First-principles data

the reaction SiH2Cl* → SiH2* + Cl* on Mo(321) / optB88-vdW//rev-vdW-DF2 (remark: the same calculation in rev-vdW-DF2 missed its lab check; further bonds break past the saddle) / reaction barrier measured from the adsorbed reactant: 0.15 eV